Computed values

compound; space group; functional; result
NdVO3; Pnma; r²SCAN; "OH adsorption free energy -1.43 eV; overpotential for the oxygen evolution reaction (OER) 1.97 V; reaction free energy of the OH* → O* step 0.05 eV; unsigned offset of the step free energy ΔG(OH → O) from 1.6 eV 1.55 eV"
Ba2V3O9; P21; r²SCAN+U; OH adsorption free energy 0.34 eV
Mo2NbO6; P4_2nm; r²SCAN+U; "OH adsorption free energy -0.14 eV; overpotential for the oxygen evolution reaction (OER) 0.93 V; reaction free energy of the OH* → O* step 0.89 eV; unsigned offset of the step free energy ΔG(OH → O) from 1.6 eV 0.71 eV"
CaV5O7; P21; r²SCAN+U; "OH adsorption free energy -0.70 eV; overpotential for the oxygen evolution reaction (OER) 1.89 V; reaction free energy of the OH* → O* step -0.01 eV; unsigned offset of the step free energy ΔG(OH → O) from 1.6 eV 1.61 eV"
Gd5Ru2O12; C2/m; r²SCAN; "OH adsorption free energy 0.26 eV; overpotential for the oxygen evolution reaction (OER) 1.03 V; reaction free energy of the OH* → O* step 1.01 eV; unsigned offset of the step free energy ΔG(OH → O) from 1.6 eV 0.59 eV"
Fe5Y3O12 garnet; -; r²SCAN; "OH adsorption free energy 0.34 eV; overpotential for the oxygen evolution reaction (OER) 0.42 V; reaction free energy of the OH* → O* step 1.63 eV; unsigned offset of the step free energy ΔG(OH → O) from 1.6 eV 0.03 eV"
CrScTeO6; P-31c; r²SCAN+U; "OH adsorption free energy 0.66 eV; overpotential for the oxygen evolution reaction (OER) 0.90 V; reaction free energy of the OH* → O* step 0.96 eV; unsigned offset of the step free energy ΔG(OH → O) from 1.6 eV 0.64 eV"
Mn5O8; C2/m; r²SCAN+U; "OH adsorption free energy 1.25 eV; overpotential for the oxygen evolution reaction (OER) 0.93 V; reaction free energy of the OH* → O* step 2.16 eV; unsigned offset of the step free energy ΔG(OH → O) from 1.6 eV 0.56 eV"
Li2FeTiO4; Cm; r²SCAN+U; "OH adsorption free energy 0.34 eV; overpotential for the oxygen evolution reaction (OER) 0.62 V; reaction free energy of the OH* → O* step 1.85 eV"
V10BaO15; Cmce; r²SCAN+U; "OH adsorption free energy -0.10 eV; overpotential for the oxygen evolution reaction (OER) 1.47 V; reaction free energy of the OH* → O* step 0.24 eV; unsigned offset of the step free energy ΔG(OH → O) from 1.6 eV 1.36 eV"
VTaO5; Pnma; r²SCAN; "OH adsorption free energy 2.20 eV; overpotential for the oxygen evolution reaction (OER) 1.09 V; reaction free energy of the OH* → O* step 2.32 eV; unsigned offset of the step free energy ΔG(OH → O) from 1.6 eV 0.72 eV"
calcite-type VBO3; R-3c; r²SCAN+U; "OH adsorption free energy 0.32 eV; overpotential for the oxygen evolution reaction (OER) 1.57 V; reaction free energy of the OH* → O* step 0.61 eV"
CrSmTeO6; P-31c; r²SCAN+U; "OH adsorption free energy 0.56 eV; overpotential for the oxygen evolution reaction (OER) 0.69 V; reaction free energy of the OH* → O* step 1.03 eV; unsigned offset of the step free energy ΔG(OH → O) from 1.6 eV 0.57 eV"
sarcopside-type Fe3P2O8; -; r²SCAN+U; "OH adsorption free energy 0.64 eV; overpotential for the oxygen evolution reaction (OER) 0.96 V; reaction free energy of the OH* → O* step 1.30 eV"
MnVO4; Imma; r²SCAN+U; "OH adsorption free energy 1.50 eV; overpotential for the oxygen evolution reaction (OER) 0.95 V; reaction free energy of the OH* → O* step 2.18 eV"
wolframite-type MoMnO4; -; r²SCAN+U; "OH adsorption free energy 1.21 eV; overpotential for the oxygen evolution reaction (OER) 0.94 V; reaction free energy of the OH* → O* step 2.17 eV; unsigned offset of the step free energy ΔG(OH → O) from 1.6 eV 0.57 eV"
Mo2O9P2; Pnma; r²SCAN+U; "OH adsorption free energy 0.66 eV; overpotential for the oxygen evolution reaction (OER) 1.30 V; reaction free energy of the OH* → O* step 0.77 eV; unsigned offset of the step free energy ΔG(OH → O) from 1.6 eV 0.83 eV"
RuYO3; Pnma; r²SCAN; "OH adsorption free energy -0.71 eV; overpotential for the oxygen evolution reaction (OER) 1.15 V; reaction free energy of the OH* → O* step 0.95 eV; unsigned offset of the step free energy ΔG(OH → O) from 1.6 eV 0.65 eV"
perovskite VDyO3; -; r²SCAN+U; "OH adsorption free energy -1.29 eV; overpotential for the oxygen evolution reaction (OER) 1.68 V; reaction free energy of the OH* → O* step 0.56 eV; unsigned offset of the step free energy ΔG(OH → O) from 1.6 eV 1.04 eV"
TaMo2O6; P42nm; r²SCAN+U; "OH adsorption free energy -0.27 eV; overpotential for the oxygen evolution reaction (OER) 0.86 V; reaction free energy of the OH* → O* step 1.17 eV; unsigned offset of the step free energy ΔG(OH → O) from 1.6 eV 0.43 eV"
V8BaO16; P-1; r²SCAN+U; "OH adsorption free energy 0.23 eV; overpotential for the oxygen evolution reaction (OER) 1.27 V; reaction free energy of the OH* → O* step 0.72 eV; unsigned offset of the step free energy ΔG(OH → O) from 1.6 eV 0.88 eV"
perovskite VSmO3; -; r²SCAN+U; "OH adsorption free energy -1.16 eV; overpotential for the oxygen evolution reaction (OER) 1.85 V; reaction free energy of the OH* → O* step 0.26 eV; unsigned offset of the step free energy ΔG(OH → O) from 1.6 eV 1.34 eV"
Sr3Fe2Se6O18; R-3c; r²SCAN+U; "OH adsorption free energy 1.82 eV; overpotential for the oxygen evolution reaction (OER) 1.06 V; reaction free energy of the OH* → O* step 2.29 eV; unsigned offset of the step free energy ΔG(OH → O) from 1.6 eV 0.69 eV"
RuYCaSrO6; Pc; r²SCAN; "OH adsorption free energy 1.02 eV; overpotential for the oxygen evolution reaction (OER) 0.49 V; reaction free energy of the OH* → O* step 1.18 eV; unsigned offset of the step free energy ΔG(OH → O) from 1.6 eV 0.42 eV"